First-principles data

| Compound | Space group | Case | Theory | Remark | Result |
|---|---|---|---|---|---|
| unpassivated (111)-oriented CoSi₂ with a terminal Si-Co-Si trilayer | - | reaction MoO2Cl2 → MoOCl2* + O*, 1.10 nm² supercell | rev-vdW-DF2//r2SCAN+rVV10 | not checked against measurements; other bonds change too | reaction energy with the products still adsorbed, referenced to the separated reactants -2.23 eV |
| amorphous indium gallium zinc oxide with an atomic ratio of In:Ga:Zn = 2:3:1 | - | O atom (bonded to 1 In, 1 Ga and 1 Zn; to 1 In, 2 Ga and 1 Zn without the defect; 3.50 Å from the defect) at interstitial H (charge -1; as a hydroxyl; nearest metals Ga at 2.5 Å, Ga at 2.6 Å, Ga at 2.6 Å, In at 2.9 Å and In at 2.9 Å) | LAK on r2SCAN geometries | such values missed their lab check; a learned potential made the glass; it may ionize in a larger cell; metals trap two of the electrons, and in HSE06 such forms are almost never as stable as charge +1 | oxygen-17 quadrupolar coupling C_Q 2.59 MHz |
| amorphous indium gallium zinc oxide with an atomic ratio of In:Ga:Zn = 1:2:1 | - | O atom (neighbours Ga at 1.85 Å (which has 4 O), Ga at 1.87 Å (4 O), Zn at 1.99 Å (3 O); 2.55 Å from the defect) at an O vacancy (charge 0; the missing O was bonded to 1 In, 2 Ga and 1 Zn; nearest metals In at 1.4 Å, Ga at 1.8 Å, Zn at 2.5 Å, Ga at 2.5 Å and Ga at 3.5 Å), broadening = 1 eV, energy calibrated to expt. ZnO peak | LAK with a full core hole on r2SCAN geometries | not checked against measurements; a learned potential made the glass | O K-edge σ_abs at peak 1 of 2 1.08 Mb; peak absorption cross section at the oxygen K edge (2nd peak out of 2) 0.47 Mb |
| zinc-blende gallium(III) antimonide | - | Si at the Sb position, q = -1, without phonon-carrier scattering | PBEsol (partly with r2SCAN force constants) + T-matrix and Boltzmann transport | the same calculation in r2SCAN missed its lab check on dopants that give free carriers; the defect's scattering is probably a little low; the host's gap nearly or wholly closes in this functional | phonon thermal conductivity at 300 K and a defect density of 1 × 10¹⁷ cm⁻³ 29.9 W/m-K; phononic thermal conductivity at 300 K with 1 × 10¹⁸ defects per cubic centimeter 29.8 W/m-K; κ_lat(300 K) at a defect concentration of 1×10¹⁹ cm⁻³ 28.7 W/m-K; phononic thermal conductivity at 300 K with 1 × 10²⁰ defects per cubic centimeter 22.1 W/m-K; lattice part of the thermal conductivity at 300 K with 1 × 10²¹ defects per cm³ 10.2 W/m-K |
| wurtzite-structure GaN with 33.3% of its cation sites occupied by Sc | - | (0001) thin film under +1% biaxial strain, one quasirandom Ga₃₂Sc₁₆N₄₈ supercell | r2SCAN+rVV10 | - | mean in-plane Born effective charge of Ga (plane normal to c) 2.73 e; Z*33(Ga), mean, with axis 3 along c 2.82 e; mean in-plane Born effective charge of Sc (plane normal to c) 3.02 e; Z*33(Sc), mean, with axis 3 along c 3.34 e; mean in-plane Born effective charge of N (plane normal to c) -2.83 e; Z*33(N), mean, with axis 3 along c -2.99 e |
| hydroxylated m-HfO₂(1̄11) with 2.3 terminal and 2.3 bridging OH groups per nm² | - | band of the antisymmetric Hf-O stretch of O bonded to three Hf (mixed with the skeletal bend at Hf bonded to seven O; antisymmetric Hf-O stretch of O bonded to two Hf; one mode per cell) at the reacting site after the step (O)2HfCl2* + H2O → (O)2HfCl(OH)* + HCl (earlier: HfCl4 binds at O-H and loses Cl as HCl, then the grafted group loses Cl as HCl to another O-H), cell area 1.3 nm² | rev-vdW-DF2 | the product may have lower forms | average length of the bonds undergoing the stretching vibration 1.961 Å |
| gaseous Mo(NtBu)(NH2) | - | name: amido(tert-butylimido)molybdenum | ωB97M-V//ωB97X-D3(BJ) | not checked against measurements | vertical IP 7.21 eV; adiabatic ionization potential 6.58 eV; vertical electron affinity 0.79 eV; electron affinity (adiabatic) 0.90 eV; VDE (anion) 0.90 eV |
| a-GaZnO (Ga:Zn = 1:1) | - | O atom (bonded to 2 Ga and 1 Zn; 3.12 Å from the defect) at interstitial H (charge -1; as a hydroxyl; nearest metals Zn at 2.3 Å, Ga at 2.3 Å, Ga at 2.5 Å, Ga at 3.2 Å and Zn at 3.3 Å) | r²SCAN | not checked against measurements; a learned potential made the glass; it may ionize in a larger cell; metals trap two of the electrons, and in HSE06 such forms are almost never as stable as charge +1; includes a lasting rearrangement of the glass; without the cell's charged background, about 0.2 eV higher per unit of positive charge; with the core hole its sign may differ | O 1s binding energy shift in the initial-state approximation, relative to the O mean in the pristine film -0.15 eV; initial-state O 1s core-level binding energy shift relative to the same atom in the defect-free structure -0.10 eV |
| amorphous InGaZnO4 of low density (5.24 g/cm³) | - | O atom (bonded to 1 In, 1 Ga and 1 Zn; 3.70 Å from the defect) at an O vacancy (charge +2; the missing O was bonded to 1 In, 1 Ga and 1 Zn; nearest metals Ga at 2.1 Å, In at 2.4 Å, Zn at 2.4 Å, Zn at 2.8 Å and In at 3.2 Å) | r²SCAN | such values missed their lab check; a learned potential made the glass | oxygen-17 quadrupolar coupling C_Q 4.83 MHz; asymmetry ηQ of the quadrupole coupling tensor 0.66 |
| Ru(0001)-(2×2) with 0.25 ML of O in hcp sites | - | surface Ru atom (bonded to H and 9 Ru, and to As of the adsorbate; 1.1 Å below the adsorbate-free surface's top heavy atom) beside reacted AsH3 (split into As (on Ru) and 3 × H (on Ru)), θ = 0.99 nm⁻² | r2SCAN on r2SCAN+rVV10 geometries | other products may be lower | ground-state QTAIM charge of Ru -0.01 e; net Bader charge of the core-ionized ruthenium atom, core-hole charge included -0.32 e |
| zinc-blende InP | F-43m | B on In's site | HSE | - | d_min(B–P), q = 0 2.10 Å; displacement of B from the lattice site in charge state 0 0.04 Å |
| thermal ALD of Mo on Mo(110) using MoF₆ and N₂H₄ | - | doses: 10 Pa for 2 s then 100 Pa for 10 s, with 5 s purges | a mean-field microkinetic model on rev-vdW-DF2 (worse than guessing on published processes) | this model missed its lab check; saturation is unsure, as dense layers rebuild the surface; no growth of Mo, with solid MoN favoured; that may be false, as this functional puts deposition too far uphill; not yet steady | net Mo deposition per ALD cycle at 100 °C 0.00 atoms/nm² |